Calculated properties

DFT (PBEsol) run on hexagonal hafnium cobalt germanide Hf2Co3Ge (space group P63/mmc) finished: elastic modulus C33 = 366.5 GPa, elastic modulus C44 = 54.34 GPa, Poisson's ratio (Voigt–Reuss–Hill average) = 0.307, longitudinal wave speed c_L in a polycrystal = 5.110 km/s, v_t (polycrystal) = 2.698 km/s, elastic Debye temperature θ_D = 376.7 K
HSE06 hybrid DFT run on Co2ZrSi2 (space group I4/mmm) finished: elastic modulus C33 = 369.4 GPa, elastic modulus C44 = 139.9 GPa, Poisson's ratio (Voigt–Reuss–Hill average) = 0.229, longitudinal wave speed c_L in a polycrystal = 7.597 km/s, v_t (polycrystal) = 4.502 km/s, elastic Debye temperature θ_D = 629.5 K
r2SCAN meta-GGA run on tetragonal lithium cadmium gallium telluride LiCd2GaTe4 (space group I-42m), in the LiCd2InTe4 lattice finished: elastic modulus C33 = 43.16 GPa, elastic modulus C44 = 20.21 GPa, Poisson's ratio (Voigt–Reuss–Hill average) = 0.278, longitudinal wave speed c_L in a polycrystal = 3.099 km/s, v_t (polycrystal) = 1.718 km/s, elastic Debye temperature θ_D = 175.7 K
DFT (PBEsol) run on rhombohedral ZnSrSi2O6 (space group R-3) finished: elastic modulus C33 = 224.4 GPa, elastic modulus C44 = 29.19 GPa, Poisson's ratio (Voigt–Reuss–Hill average) = 0.286, longitudinal wave speed c_L in a polycrystal = 7.212 km/s, v_t (polycrystal) = 3.951 km/s, elastic Debye temperature θ_D = 571.9 K